Simulation summary

Calculations on interstitial S at the 1/2⟨111⟩ screw dislocation in tungsten (Im-3m, No. 229) (slip vector 1/2⟨111⟩, line sense along ⟨111⟩, one defect per 8.2 Å of dislocation length) with PBEsol yield a S nearest-neighbour distance in bulk of 2.12 Å and a net charge on the sulfur atom from Löwdin population analysis, in the bulk of 0.38 e. Calculations on S on Cu's site at the 1/2⟨110⟩ 60° dislocation in copper (Fm-3m, No. 225) (b = 1/2⟨110⟩, ξ ∥ ⟨110⟩, (111) glide plane, defect repeated periodically every 7.6 Å along the line) with PBEsol yield a nearest-neighbor distance of S at the dislocation core of 2.36 Å, a Loewdin partial charge of the sulfur atom at the dislocation core of -0.66 e, a lowest-energy site to core center distance of 3.4 Å and an excess Voronoi cell volume at its preferred segregation site in the solute-free core of -2.9 %. With PBEsol, we obtain for interstitial S at the 1/2⟨110⟩ 60° dislocation in rhodium metal (Fm-3m, No. 225) (b = 1/2⟨110⟩, ξ ∥ ⟨110⟩, (111) glide plane, defect repeated periodically every 8.0 Å along the line) a nearest-neighbor distance of S at the dislocation core of 2.14 Å, a Loewdin partial charge of the sulfur atom at the dislocation core of 0.34 e, a lowest-energy site to core center distance of 4.8 Å and an excess Voronoi cell volume at its preferred segregation site in the solute-free core of 5.6 %. Calculations on S on As's site at the perfect screw dislocation in gallium(III) arsenide (F-43m, No. 216) (Burgers vector 1/2⟨110⟩, line along ⟨110⟩, core structure: glide set, reconstructed with a double period, one defect per 16.0 Å of line) with r2SCAN yield a nearest-neighbor distance of S in bulk, q = +1 of 2.49 Å and a Löwdin partial charge of S in the bulk for the +1 charge state of -0.10 e.